Calculated properties

(110)-oriented Ca2Ge3O8 surface (No. 12), 5.1 Å thick layer
functional: DFT-LDA
electron affinity: 4.1 eV

SnZn2Pt9 (No. 123), Ni on the Pt site (NiPt) (site 1 of 4), substitution level 1/18
functional: r²SCAN
lattice constant a: 3.936 Å
lattice constant c: 11.70 Å
mean distance from the doped site to its 12 nearest neighbours: 2.788 Å
change in volume per atom: -1.208 %

Ni10Co2FeMn3 (No. 69), Ti on the Mn site (TiMn) (site 1 of 2), substitution level 1/6
functional: GGA-PBEsol
density of states within about 0.4 eV of the Fermi level: 1.039 states/eV per atom
spin polarisation near the Fermi level: 0.84 %
net spin moment of the cell: 35 μB
largest spin moment on one atom: 3.044 μB

(110)-oriented CoMn2Cr surface (No. 123), 4.0 Å thick layer
functional: GGA-PBEsol
remark: doubtful
net moment: 1.1 μB per atom

HfPdNiAl (P63mc), Cu substituting for Ni, 1 in 8
functional: PET-OMat-S (machine-learned potential)
substitution energy: 0.6 eV

NbIr (Pmma), Mg substituting for Nb (site 2 of 2), 1 in 12
functional: DFT-LDA
remark: doubtful: it includes the strain energy of another functional's geometry
substitution energy: 0.8 eV

Hf3Si2 (No. 127), Ir on the Si site (IrSi), substitution level 1/12
functional: GGA-PBEsol
substitution energy: 1.1 eV

Nb2PdSe6 (No. 12)
functional: HISS
density of states within about 0.4 eV of the Fermi level: 0.127 states/eV per atom

InY3N2 (No. 194), Gd on the Y site (GdY) (6-fold site), substitution level 1/18
functional: GGA-PBEsol
density of states within about 0.4 eV of the Fermi level: 0.429 states/eV per atom
spin polarisation near the Fermi level: -1.15 %
net spin moment of the cell: 7.019 μB
largest spin moment on one atom: 6.908 μB

Ba2AgSbO6 (I4/m)
functional: MACE-MPA-0 (machine-learned potential)
volume: 16 Å³ per atom

(110)-oriented Pt3Zr2Si4 surface (No. 64), 5.1 Å thick layer
functional: GGA-PBEsol
density of states within about 0.2 eV of the Fermi level: 0.507 states/eV per atom

(100)-oriented In4S3Se3 surface (No. 5), 14.7 Å thick layer
functional: HSEsol
theoretical smallest direct gap: 1.100 eV

Hf2TiC3 (P-3m1), Si substituting for C (site 3 of 4), 1 in 24
functional: r²SCAN
density of states within about 0.4 eV of the Fermi level: 0.153 states/eV per atom

(0001)-oriented NiMgO3 surface (No. 148), 9.0 Å thick layer
functional: r2SCAN+rVV10
theoretical band gap: 1.7 eV

(010)-oriented ScYSb2 surface (No. 59), 12.0 Å thick layer
functional: r²SCAN
surface energy: 0.6 J/m²

Al3Ag5 (No. 115), Si on the Al site (SiAl) (next to 8 Ag and 4 Al), substitution level 1/12
functional: r2SCAN-L
remark: doubtful: it includes the strain energy of another functional's geometry
substitution energy: 1.0 eV